Simulation summary

Compound  Space group  Case  Functional  Theoretical band-gap energy [eV]
ZnMgS2 (001)  Pnma  20.6 Å thin film  SG4  2.14
CuPd8Si2 (001)  Immm  17.1 Å thin film  TASK  0.00
HfCu2BaSe4 (100)  I222  12.6 Å thin film  sX-LDA  2.17
AgZrHf (100)  I4mm  4.8 Å thin film  HSE06  0.00
In2ZnMgSi2N6  P1  -  mTASK  2.92
AlGa3Se4TeS  Pm  -  M06-2X  5.15
SnAg2Pd3  P2/m  -  HSE06  0.00
AlPt4Sc2Ge  Amm2  -  HSE06  0.00